At the r²SCAN level, a neutral Li interstitial in Pt5S3Se6Te in P3m1 (45-atom cell) shows an electronic density of states near the Fermi level (within about 0.4 eV) of 0.277 states/eV per atom.
According to LDA, a silver substitutional on platinum (AgPt) in Pt2CuIn4 in R-3m, rhombohedral (1/8 substitution) has an electronic density of states near the Fermi level (within about 0.4 eV) of 0.434 states/eV per atom.